Calculated properties

We ran LDA on Al₂CoRu (P2₁, #4) (biaxially strained by +1.5% in the (100) plane) and found that its computed bandgap is 0.0 eV.
When tungsten dinitride (Fd3̄m, #227) is calculated with GW (G0W0 from PBE), the computed bandgap is 0.8 eV.
When distrontium cuprate (Immm, #71) (biaxially strained by -2.4% in the (001) plane) is calculated with PBE, the maximum distance from Cu to its first-shell neighbors is 1.997 angstrom and the strain perpendicular to the (001) plane is 1.673 %.
We ran SCAN on BaCaO₈W₂ (I4̄, #82) (remark: doubtful) and found that its hole effective mass (harmonic mean over directions) is 2.491 m_e.
When Mo₃ReS₄Se₄ (P3m1, #156) (biaxially strained by -0.75% in the (0001) plane) is calculated with PBE+D3(BJ), the unit-cell parameter a is 3.205 angstrom, the length of lattice vector c is 24.62 angstrom, the density is 6.961 g/cm^3, the average nearest-neighbor distance is 2.447 angstrom, the shortest bond length from Se to its first coordination sphere is 2.513 angstrom and the maximum distance from Se to its first-shell neighbors is 2.521 angstrom.
We ran PET-OMat-S (machine-learned potential) on NiSiTi (F4̄3m, #216) and found that its Hill shear modulus is 90.04 GPa, its polycrystalline Young's modulus (Hill) is 222.2 GPa, its C11 is 256.4 GPa, its C12 is 80.35 GPa, its C44 is 91.41 GPa and its isotropic Poisson ratio (VRH) is 0.234.
We ran LDA on GeO₆Si₂ (C222, #21) and found that its unit-cell parameter a is 5.082 angstrom, its length of lattice vector b is 8.944 angstrom, its length of lattice vector c is 5.618 angstrom, its density is 2.923 g/cm^3 and its average nearest-neighbor distance is 1.612 angstrom.
When GeN₈PbSi₃Sn (Pm, #6) ((001)-plane biaxial strain: +2%, cell clamped out of plane) is calculated with PBE (remark: doubtful), the hole effective mass (harmonic mean over directions) is 1.990 m_e.
We ran PET-OMat-S (machine-learned potential) on MgO₁₀P₂W₂ (P1, #1) (remark: without LO-TO splitting) and found that its top zone-centre optical mode is 1082 cm^-1.
When α-stannous oxide (P4/nmm, #129) (biaxially strained by -3.6% in the (001) plane) is calculated with LAK, the D(E) averaged from about 0.2 eV below to about 0.2 eV above EF is 0.062 states/eV per atom.
When Hf₂O₈TiZr (Cm, #8) is calculated with PBE, the unit-cell parameter a is 11.92 angstrom, the length of lattice vector b is 3.548 angstrom, the length of lattice vector c is 6.171 angstrom, the density is 8.064 g/cm^3, the average nearest-neighbor distance is 2.088 angstrom and the conventional unit-cell parameter β is 99.95 degrees.
We ran PBE on CHfSiSn (P3m1, #156) and found that its D(E) averaged from about 0.2 eV below to about 0.2 eV above EF is 0.557 states/eV per atom and its mean Fermi velocity ⟨vF⟩ is 2.874 10⁵ m/s.